Calculated properties

1. anatase-type TiO2 containing 1 oxygen vacancy and 2 Ti-site Al for every 32 formula units, energetically most favorable arrangement found, stress-free cell (C2/m): HSE06 on r2SCAN+rVV10 geometries (remark: not checked against measurements) calculated band gap 3.8 eV
2. Zr (space group P63/mmc), lithium interstitial migration: PBEsol on r2SCAN geometries (remark: the same calculation in r2SCAN missed its lab check) energy of the highest saddle above the substitutional guest 1.81 eV
3. amorphous In-Ga-Zn oxide (In:Ga:Zn = 2:1:1), O atom (neighbours Ga at 1.82 Å (which has 4 O), Zn at 2.08 Å (4 O), Zn at 2.09 Å (4 O), In at 2.26 Å (4 O); 2.1 Å from the defect) at an O vacancy (charge 0; the missing O was bonded to 1 In and 2 Ga; nearest metals In at 1.6 Å, Ga at 1.7 Å, Ga at 2.2 Å, Zn at 3.4 Å and Zn at 3.5 Å): LAK ΔSCF on r2SCAN geometries (remark: not checked against measurements; a learned potential made the glass) core-level O 1s binding-energy shift (relative to its element's mean in the defect-free film) 0.26 eV
4. the gas-phase protolysis IrF5I + HI → IrF4I2 + HF: ωB97X-D3(BJ) Ir-F distance (reacting bond in the first reactant) 1.86 Å, Ir-F Mayer bond order (reacting bond in the first reactant) 0.85, Hirshfeld charge on the Ir in the first reactant 0.63 e, H-I distance (reacting bond in the second reactant) 1.61 Å, H-I Mayer bond order (reacting bond in the second reactant) 0.99
5. MgCl2(10-14) surface, reaction Mg* + Cl* + Hdmae(g) → Mg(dmae)* + HCl(g) (dmae = 2-dimethylaminoethoxide) at a top Mg atom (originally bonded to 5 Cl), surface area of 1.56 nm² per cell: RPBE//r2SCAN+rVV10 (remark: not checked against measurements) reaction energy of the ligand's uptake 0.00 eV
6. scission of the Si-H bond of SiF3-H by HF with H3O⁺ in water, associative reaction path, 1 M etchant as a preformed complex, 3 added explicit waters: r2SCAN-D4/SMD//B3LYP-D4 (remark: this method missed its lab check) Gibbs energy barrier at 25 °C (largest rise from the reactants or any minimum reached first) 63.3 kJ/mol, log10 of the Eyring rate per bond in s⁻¹ (25 °C, 1 mol/L of preassociated etchant) 1.7
7. tetragonal SrTiO3 (space group I4/mcm), cobalt atom occupying a titanium lattice site, overall spin moment 4 μB when the defect charge is -1, 3 μB when it is -2: HSE06 + one-dimensional multiphonon theory (remark: a real capture probably passes through an excited state; depends on the cell's size; may include a distortion of the host itself; such values missed their lab check badly, and real capture can be far faster) direct multiphonon capture cross-section at 300 K (electron capture at charge -1) 1.8e-16 cm², direct multiphonon capture cross-section at 150 K (electron capture at charge -1) 1.5e-16 cm², direct multiphonon capture cross-section at 450 K (electron capture at charge -1) 2.5e-16 cm², direct multiphonon capture coefficient at 300 K (electron capture at charge -1) 2.1e-09 cm³/s, activation energy of the capture cross-section near 300 K (electron capture at charge -1) 0.02 eV
8. (111) face of bare rhodium, ordered monolayer of the phosphonic acid C6H6F9O3P (R-PO(OH)2 → RPO3H* + ½ H2, R = 1H,1H,2H,2H-perfluorohexyl), coverage 2.68 molecules nm⁻², 1 per surface cell: rev-vdW-DF2 (remark: not checked against measurements) reaction energy per molecule (from the uncoated surface and the gas, negative if favourable) -1.68 eV, reaction energy per area (from the uncoated surface and the gas, negative if favourable) -4.5 eV/nm², work function of the uncoated surface 5.46 eV
9. 4H-SiC (space group P63mc), Al on C's site, on the quasi-cubic site of C, net spin 0 μB at charge +5 and 1 μB at charge +4: r2SCAN (remark: it has rearranged away from the named sites; an unsure charge correction; one charge would lose its carrier to a band; such values missed their lab check) relaxation energy (charge +5, from the geometry of charge +4) 0.40 eV, Huang Rhys factor (charge +5, from the geometry of charge +4) 7.0, effective phonon energy (charge +5, along the +5/+4 configuration coordinate) 49 meV, relaxation energy (charge +4, from the geometry of charge +5) 0.41 eV, Huang Rhys factor (charge +4, from the geometry of charge +5) 7.1, effective phonon energy (charge +4, along the +5/+4 configuration coordinate) 50 meV
10. Ca-doped monoclinic HfO2 (P21/c) with 3.12% of cation sites doped, charge-compensating O vacancies on 1.56% of O sites and uncompensated O vacancies on a further 3.12%, unstressed, disorder represented by a single Hf31CaO61 quasirandom cell: LDA (remark: not checked against measurements; a structure wasn't relaxed in its final electronic state) shortest edge of the pseudocubic cell 5.052 Å, middle edge of the pseudocubic cell 5.136 Å, longest edge of the pseudocubic cell 5.215 Å
11. Hf1 Si2 (space group Cmcm), freestanding [100]-oriented nanowire, 1.48 nm in diameter,, 39 atoms per unit cell, composition Hf13Si26, T = 300 K, transport along the wire axis: PBEsol + non-self-consistent spin-orbit coupling on rescaled r2SCAN geometries (remark: not checked against measurements; partly reconstructed from the ideal cut) ballistic conductance 4.00 G₀, ballistic conductance per cross-sectional area 0.182 ×10¹⁵ S/m², ratio to the bulk's ballistic conductance per area 0.492, ratio to the bulk's conductivity (at the same constant relaxation time) 0.204
12. one Pb adatom on free-standing monolayer 1H-MoS2 with one Mo replaced by Nb: rev-vdW-DF2 on r2SCAN+rVV10 geometries (remark: not checked against measurements) barrier to pass through the sheet from where it lands 7.84 eV
13. an interstitial O2 molecule in amorphous Ga-Zn oxide (Ga:Zn = 2:1): r2SCAN (remark: a learned potential made the glass; not checked against measurements; it may sooner change its charge at most sites; a lower hop is often missed; one hop doesn't show how mobile it is) standard deviation over sites beside voids of the lowest single-hop barrier (charge 0, O2 moves to another place) 0.95 eV
14. [WCl2(OH)4]²⁻ in aqueous solution, triplet state, octahedral geometry: ωB97M-V/SMD//B3LYP-D4 with 12 explicit outer waters total intrinsic atomic orbital charge on the outer waters -0.55 e
15. Ga2O3 in the amorphous phase, O atom (neighbours Ga at 1.85 Å (which has 4 O), Ga at 1.94 Å (5 O), Ga at 2.05 Å (5 O); 2.5 Å from the defect) at an O vacancy (charge +2; the missing O was bonded to 3 Ga; nearest metals Ga at 2.2 Å, Ga at 2.5 Å, Ga at 2.5 Å, Ga at 3.0 Å and Ga at 3.6 Å), spectral broadening 1 eV, measured ZnO peak used as the energy calibration standard: r2SCAN with half a core hole (remark: not checked against measurements; a learned potential made the glass) peak cross-section of the O K-edge absorption (1st of 3 peaks) 1.14 Mb, peak cross-section of the O K-edge absorption (2nd of 3 peaks) 0.85 Mb, peak cross-section of the O K-edge absorption (3rd of 3 peaks) 0.99 Mb
16. TaH(NH3)Cp2 adsorbed on N-terminated ε-TaN(10-11): rev-vdW-DF2 (remark: this method missed its lab check; an adsorbate's ring lies on the surface, and has nearly left its metal) formation energy (against Ta(s), CH4(g), NH3(g) and H2(g)) 7.20 eV
17. diamond cubic Si (space group Fd-3m), Au on Si's site next to Sn on Si's site, charge +1, spin 1, about C3v symmetry, nucleus: Si with 4 Si at 2.36 to 2.37 Å, 5.73 Å from the atom with the most spin, mean of 3 alike: r2SCAN on HSE06 geometries (remark: the ground state is unsure; the isotropic part lacks core polarization) isotropic ²⁹Si hyperfine coupling a -6.74 MHz, axial ²⁹Si hyperfine coupling b (A∥ = a + 2b) -1.66 MHz
18. clean (0001) surface of ruthenium, Ti atom (bonded to 4 O) of intact adsorbed Ti(OiPr)4, surface concentration Γ = 0.63 nm⁻²: r2SCAN ΔSCF on r2SCAN+rVV10 geometries (remark: its lab check passed, but had no case like this; its calibration, in a metal, may not carry over; less sure for a transition metal in a compound) core-level Ti 2p3/2 binding energy (from the Fermi level, calibrated to one measured line) 455.94 eV
19. Hf1 O4 Zr1 (space group Pc), complex formed by the oxygen vacancy and a strontium atom occupying a hafnium lattice site, atomically ordered alloy, global-minimum geometry for each charge state q: HSE06 (remark: not checked against measurements) relaxation volume (charge -1, Fermi level at the valence band top) 9.6 Å³, relaxation volume (charge -1, Fermi level at the conduction band bottom) 7.9 Å³
20. an O vacancy with added 2 H near the interface of amorphous Hf0.5Zr0.5O2 on amorphous SiO2, 1.2 Å into the amorphous Hf0.5Zr0.5O2 from interface 1: TASK (remark: one site in one model; the passivant doesn't stay bonded at the defect; a nearby site is lower; a lower state of another sort isn't counted; its depth differs with its charge; the same calculation in HSE06 missed its lab check) transition level above valence band of amorphous Hf0.5Zr0.5O2 (+4/+2) 2.06 eV
21. Mg1 O1, hydrogen interstitial, overall spin moment 1 μB when the defect charge is 0, 0 μB when it is -1: r2SCAN (remark: one charge is never the lowest (negative U); this method missed its lab check) transition level above valence band (0/-1) 3.51 eV, transition level below conduction band (0/-1) 2.18 eV
22. Ta(NtBu)(NEt2)3 adsorbed on bare In0.5Ga0.5As(110), coverage 0.51 per nm², intact: RPBE-D3//r2SCAN+rVV10 (remark: the same calculation in r2SCAN+rVV10 missed its lab check; the alloy is an ordered stand-in) adsorption energy (negative if bound) -1.07 eV
23. In2O3 in the amorphous phase, 108 O atoms, defect-free quenched configuration #6: r2SCAN (remark: not checked against measurements; a learned potential made the glass) mean initial-state O 1s binding-energy shift (of the 31 bonded to 3 In, relative to the mean of all) -0.29 eV, mean initial-state O 1s binding-energy shift (of the 76 bonded to 4 In, relative to the mean of all) 0.12 eV
24. alpha-quartz GeO2, yttrium atom occupying a germanium lattice site, charge +1, spin 1, about C1 symmetry, nucleus: Y with 7 O at 2.01 to 2.87 Å, part of the defect, 3.27 Å from the atom with the most spin: PBEsol on HSE06 geometries (remark: a lower, rearranged state exists; the ground state is unsure; the isotropic part lacks core polarization) isotropic ⁸⁹Y hyperfine coupling a 3.37 MHz, axial ⁸⁹Y hyperfine coupling b (A∥ = a + 2b) -0.05 MHz
25. zinc-blende ZnSe (space group F-43m), Al on Zn's site next to a vacancy of Zn, charge -1, Cs symmetry, local vibrational mode: the 2nd highest of 3, mainly a stretch of Se-Al: PBEsol at r2SCAN's lattice harmonic wavenumber (64-site cell, one k-point) 323 cm-1
26. amorphous 5:1:3 indium-gallium-zinc oxide, O atom (bonded to 3 In and 1 Zn; 3.68 Å from the defect) at an O vacancy holding one H (charge -1; as H on metal; the missing O was bonded to 3 In and 1 Zn; nearest metals In at 2.0 Å, In at 2.0 Å, Zn at 2.3 Å, In at 2.5 Å and In at 3.7 Å): HSE06 on r2SCAN geometries (remark: such values missed their lab check; a learned potential made the glass; it may ionize in a larger cell; metals trap two of the electrons, and in HSE06 such forms are almost never as stable as charge +1) quadrupole coupling C_Q of ¹⁷O 1.68 MHz
27. sinoite (Si2N2O), nitrogen-on-oxygen antisite defect, μ_tot(q = +1) = 2 μB, μ_tot(q = 0) = 1 μB, q = 0 in a metastable atomic configuration: r2SCAN (remark: one charge would lose its carrier to a band; such values missed their lab check) relaxation energy (charge 0, from the geometry of charge +1) 0.66 eV
28. a shorted capacitor of polar (Pca21) HfO2 (001) between Ru(0001) electrodes, 8 cation planes thick, hcp Ru strained to fit the film, abrupt single-domain model, polarization counted from cubic fluorite, polarized from bottom to top, with one O moved from the film's outermost layer into the electrode at the bottom interface, one per 79 Å², neutral cell: PBEsol with a finer k-mesh on r2SCAN+rVV10 geometries (remark: the same calculation in r2SCAN+rVV10 missed its lab check; the electrode is strained by up to 6.4%; the moved atom left the layer that it was put in) energy to move that O into the electrode 3.43 eV
29. h-BN (space group P63/mmc), complex formed by the nitrogen vacancy and a carbon atom occupying a nitrogen lattice site, at the measured lattice, charge +1, spin 1/2, about Cs symmetry, nucleus: B with 2 N at 1.43 to 1.44 Å and 1 C at 1.51 Å, 1.51 Å from the atom with the most spin: HSE06 (remark: in a test radical the isotropic part was over 25% off the all-electron value) principal ¹¹B hyperfine value (smallest in size) -17.8 MHz, principal ¹¹B hyperfine value (middle in size) -19.0 MHz, principal ¹¹B hyperfine value (largest in size) -23.7 MHz, core-polarization part of the isotropic ¹¹B hyperfine coupling 0.08 MHz
30. clean wurtzite ZnO(10-10), ordered monolayer of the carboxylic acid C12H22O2 (R-COOH → RCOO* + H*, R = undec-10-enyl, H* on a surface anion), coverage 2.98 molecules nm⁻², 1 per surface cell: rev-vdW-DF2 (remark: this kind of calculation missed its lab check; such tilts were far too large) tilt of the tails from the surface normal 57 degrees
31. gaseous Zn(SH)2, name: bis(sulfanyl)zinc: G0W0@ωB97X-D3(BJ)//ωB97X-D3(BJ) binding energy of occupied level 1 (counted from the highest, with levels of like energy grouped) 9.9 eV
32. amorphous InGaO_x (In/Ga = 1/5), O atom (bonded to 3 Ga; 3.07 Å from the defect) at interstitial H (charge +1; as a hydroxyl; nearest metals Ga at 2.3 Å, In at 2.4 Å, Ga at 2.5 Å, In at 2.7 Å and Ga at 2.8 Å): LAK on r2SCAN geometries (remark: such values missed their lab check; a learned potential made the glass) quadrupole coupling C_Q of ¹⁷O 5.40 MHz